First-principles data

ZrN(100)-supported Pd_5 cluster (bare support), lowest-energy isomer identified, without surface reaction | RPBE (remark: the same calculation in r2SCAN+rVV10 missed its lab check; the program warned about an electronic state; this method wrongly makes the bulk metal magnetic) | formation energy per atom relative to the bulk metal 0.27 eV
a 4-atom Ni cluster on bare wurtzite ZnO(10-10), lowest form found, unreacted with the surface | r²SCAN+rVV10 (remark: this method missed its lab check; the program warned about an electronic state; the flat form isn't level) | formation energy per atom relative to the bulk metal 1.58 eV | Eb = (E_slab + n E_atom − E_cluster/slab)/n 3.27 eV | dissociation energy into adsorbed 2-atom and 2-atom clusters 0.74 eV
adsorbed Co cluster of 6 atoms on alpha-cristobalite SiO2 (101) having 4.9 Si-H sites per nm², lowest-energy isomer identified, without surface reaction | r²SCAN+rVV10 (remark: this method missed its lab check; rests on an intact structure that is metastable against reacting with the surface; the reference is hcp Co, though this method puts fcc lower) | formation energy per atom relative to the bulk metal 2.24 eV
RuAl(110)-supported Pd_5 cluster (bare support), lowest-energy isomer identified, without surface reaction | r²SCAN+rVV10 (remark: this method missed its lab check; the program warned about an electronic state; the slab's magnetism may be an artefact; this method wrongly makes the bulk metal magnetic) | formation energy per atom relative to the bulk metal -0.02 eV